Simulation summary

Formula  Space group  Method  Calculated Eg,dir − Eg (G0W0, no excitonic effects) [eV]
triclinic Mg4TiN4  P-1  G₀W₀@r2SCAN  0.15
tetragonal Hf3SiO8  I-42m  G₀W₀@r2SCAN  0.25
triclinic SrSiO3  P-1  G₀W₀@r2SCAN  0.00
breyite (CaSiO3)  P-1  G₀W₀@r2SCAN  0.00
triclinic C14H12N4S2F2  P-1  G₀W₀@r2SCAN  0.00
ZnAl2Se2S2  Imma  G₀W₀@r2SCAN  0.12
BaAl4S7  Pmn21  G₀W₀@r2SCAN  0.18
triclinic BaGa2SiS6  P1  G₀W₀@r2SCAN  0.13